First-principles data

1. 2H-YCuO2 (P63/mmc, No. 194), mercury on the copper site (Hg_{Cu}), 1-in-8 replacement: DFT (r2SCAN) substitution energy E_sub 2.00 eV
2. LaAgZn2 (Fm-3m, No. 225), aluminum on the zinc site (Al_{Zn}), 1-in-16 replacement: r2SCAN+SOC (remark: doubtful: it includes the strain energy of another functional's geometry) substitution energy E_sub 0.05 eV
3. dihafnium silicide (I4/mcm, No. 140), platinum on the hafnium site (Pt_{Hf}), 1-in-16 replacement: r2SCAN+SOC (remark: doubtful: it includes the strain energy of another functional's geometry) substitution energy E_sub 0.84 eV
4. BaIn2Ir4Sn4 (I-42m, No. 121), gallium on the tin site (Ga_{Sn}), 1-in-12 replacement: PET-OMat-S (machine-learned potential) substitution energy E_sub 0.02 eV
5. γ-YDS, gallium on the silicon site (Ga_{Si}), 1-in-8 replacement: r2SCAN+D3(BJ)-ATM substitution energy E_sub 6.16 eV
6. TaMoS3Se (R3m, No. 160), tellurium on the selenium site (Te_{Se}), 1-in-4 replacement: HSE06+D3(BJ) (remark: doubtful: it includes the strain energy of another functional's geometry) substitution energy E_sub 0.70 eV
7. TaMo4S6Se4 (Cm, No. 8), iodine on the selenium site (I_{Se}) (site 2 of 4), 1-in-8 replacement: rev-vdW-DF2 (remark: doubtful: it includes the strain energy of another functional's geometry) substitution energy E_sub 0.57 eV
8. VRh2Ga (I4/mmm, No. 139), silver on the rhodium site (Ag_{Rh}), 1-in-16 replacement: DFT-PBEsol substitution energy E_sub 1.81 eV
9. GeTiTe3, iodine on the tellurium site (I_{Te}) in a sheet, 1-in-24 replacement: DFT-PBEsol (remark: doubtful: a missing or small moment may come from starting with too little spin, or none) substitution energy E_sub -0.20 eV
10. τ-manganese aluminum, cobalt on the manganese site (Co_{Mn}), 1-in-16 replacement: DFT (r2SCAN) (remark: doubtful: the cells may be in different spin or electronic states, so their differences needn't come from the stated change) substitution energy E_sub 0.08 eV
11. copper(II) tantalate (Immm, No. 71), tin on the tantalum site (Sn_{Ta}), 1-in-8 replacement: DFT-PBEsol substitution energy E_sub 5.60 eV
12. OsGa2 (Fddd), Al substituting for Ga, 1 in 24: DFT (r2SCAN) substitution energy E_sub -0.65 eV
13. Ta4V3Rh (P4/mmm, No. 123), iron on the vanadium site (Fe_{V}) (site 3 of 3), 1-in-12 replacement: DFT-PBEsol substitution energy E_sub -0.37 eV
14. Ca2ScBiO6 (P21/c, No. 14), arsenic on the bismuth site (As_{Bi}), 1-in-4 replacement: hybrid DFT (HSE06) (remark: doubtful: it includes the strain energy of another functional's geometry) substitution energy E_sub -1.69 eV
15. B8 magnesium telluride, tantalum on the magnesium site (Ta_{Mg}), 1-in-36 replacement: hybrid DFT (HSE06) substitution energy E_sub 2.80 eV
16. Zr7C2N5 (P-1, No. 2), oxygen on the nitrogen site (O_{N}) (site 1 of 3), 1-in-10 replacement: r2SCAN+D3(BJ) (remark: doubtful: it includes the strain energy of another functional's geometry) substitution energy E_sub -1.63 eV